Calculated properties

bare (100) face of Si with tilted dimers in p(2×2) periodicity, one impact of a neutral 50 eV Ar atom, at normal incidence, aiming point 0.1 Å from the highest Si atom, line of incidence 0.10 Å from surface Si and 1.82 Å from Si at a depth of 1.4 Å, substrate at 0 K, depths relative to the highest substrate atom, positive into the substrate by r2SCAN molecular dynamics (remark: one trajectory, not a mean) → potential energy gained by the system at time 33.1 fs 4.93 eV, potential energy gained by the system at time 65.4 fs 15.38 eV, potential energy gained by the system at time 148.3 fs 24.97 eV, potential energy gained by the system at time 226.3 fs 20.42 eV, potential energy gained by the system at time 283.3 fs 17.65 eV, potential energy gained by the system at time 337.3 fs 17.21 eV
bare Pt(111), one impact of a neutral 6.8 eV Xe atom, incident at 45° from the normal, on a line that passes 1.40 Å from Pt at the top and 1.12 Å from Pt at the top, slab at 0 K, depths below the host's highest atom, negative above it by r2SCAN molecular dynamics (remark: one trajectory, not a mean) → potential energy gained by the system at time 400.8 fs 0.84 eV
α-cristobalite SiO2(101) with 4.9 OCH3 per nm², recoil ejection of O(CH3) from the surface, one run with O(CH₃) recoiling as a unit at an initial 7.224 eV along the outward normal, bound to the surface by 1 O–Si bond, its O starting 1.83 Å below the uppermost atom, 1.63 nm² supercell at 0 K by r2SCAN molecular dynamics → potential energy gained by the system at time 7.94 fs 1.68 eV, potential energy gained by the system at time 18.71 fs 3.69 eV, potential energy gained by the system at time 32.19 fs 5.06 eV, potential energy gained by the system at time 54.69 fs 5.99 eV, potential energy gained by the system at time 89.19 fs 6.12 eV, potential energy gained by the system at time 132.69 fs 5.76 eV
bare W(100) slab, one impact of a neutral 25 eV He atom, incident along the normal, on a line that passes 0.19 Å from W 1.5 Å below the top and 0.21 Å from W 4.7 Å below the top, slab at 0 K, depths below the host's highest atom, negative above it by r2SCAN molecular dynamics (remark: one trajectory, not a mean) → potential energy gained by the system at time 11.1 fs 23.41 eV, potential energy gained by the system at time 13.7 fs 5.23 eV, potential energy gained by the system at time 17.8 fs 1.35 eV, potential energy gained by the system at time 19.8 fs 0.71 eV, potential energy gained by the system at time 21.8 fs 0.45 eV, potential energy gained by the system at time 25.6 fs 0.36 eV
Si0.5Ge0.5(100)-(2×1), with one H on each dimer atom, then modified (H replaced by F: 0.8 per nm²), recoil ejection of F from the surface, F coordinated to 1 Si of the surface and sitting 0.06 Å below the top atom, one run after a 6.773 eV kick straight out along the normal, lateral cell area 1.22 nm², 0 K by r2SCAN molecular dynamics → potential energy gained by the system at time 6.77 fs 1.50 eV, potential energy gained by the system at time 14.83 fs 3.11 eV, potential energy gained by the system at time 23.83 fs 4.18 eV, potential energy gained by the system at time 35.83 fs 5.02 eV, potential energy gained by the system at time 49.33 fs 5.46 eV, potential energy gained by the system at time 64.33 fs 5.56 eV
Si₃N₄(0001) (β phase, OH coverage: 6.0 nm⁻², NH coverage: 6.0 nm⁻²), recoil ejection of H from the surface, H coordinated to 1 O of the surface and sitting 0.07 Å below the top atom, one run after a 7.51 eV kick straight out along the normal, lateral cell area 1.50 nm², 0 K by r2SCAN molecular dynamics → potential energy gained by the system at time 1.43 fs 0.48 eV, potential energy gained by the system at time 2.99 fs 2.26 eV, potential energy gained by the system at time 4.86 fs 4.07 eV, potential energy gained by the system at time 8.01 fs 4.92 eV, potential energy gained by the system at time 12.76 fs 5.15 eV
monoclinic-phase HfO₂(1̄11) without adsorbates, recoil ejection of O from the surface, one trajectory with 10.97 eV imparted along the outward normal to the topmost atom, O, held to the surface by 2 O-Hf bonds, 1.31 nm² surface cell at 0 K by r2SCAN molecular dynamics → potential energy gained by the system at time 4.82 fs 1.89 eV, potential energy gained by the system at time 10.41 fs 4.93 eV, potential energy gained by the system at time 16.16 fs 6.87 eV, potential energy gained by the system at time 24.59 fs 7.99 eV, potential energy gained by the system at time 34.21 fs 8.56 eV, potential energy gained by the system at time 44.91 fs 8.92 eV
bare Cu(111), one impact of a neutral 50 eV Ar atom, incident along the normal, aimed at a point 0.1 Å from the highest Cu atom, on a line that passes 0.10 Å from Cu at the top and 1.36 Å from Cu 2.1 Å below the top, slab at 0 K, depths below the host's highest atom, negative above it by r2SCAN molecular dynamics (remark: one trajectory, not a mean) → potential energy gained by the system at time 0.8 fs -0.03 eV, potential energy gained by the system at time 5 fs -0.02 eV, potential energy gained by the system at time 9.2 fs 0.15 eV, potential energy gained by the system at time 13.4 fs 1.35 eV, potential energy gained by the system at time 17.8 fs 14.72 eV, potential energy gained by the system at time 20.9 fs 31.80 eV
graphite(0001), one impact of a neutral 5 eV Ar atom, incident at 45° from the normal, on a line that passes 2.00 Å from C at the top and 1.01 Å from C at the top, slab at 0 K, depths below the host's highest atom, negative above it by r2SCAN molecular dynamics (remark: the total energy wasn't well conserved; one trajectory, not a mean) → potential energy gained by the system at time 80.6 fs 1.57 eV, potential energy gained by the system at time 98.8 fs 1.24 eV, potential energy gained by the system at time 117 fs 1.29 eV, potential energy gained by the system at time 135.2 fs 1.27 eV, potential energy gained by the system at time 153.3 fs 1.08 eV, potential energy gained by the system at time 194.9 fs 0.44 eV